Computed values

| formula | space group | system | method | result |
|---|---|---|---|---|
| HfTa4C5 (tetratantalum hafnium pentacarbide) | C2/m | - | GGA-PBEsol | unit-cell edge length a 10.49 angstrom; cell length b 3.163 angstrom; lattice parameter c 7.751 angstrom |
| WGeSi | - | (100) film, ≈8 Å thick, Ge → Pd substitution at the outermost Ge sites | GGA-PBE | density of electronic states g(E) within roughly 0.2 eV on either side of the Fermi level 0.699 states/eV per atom |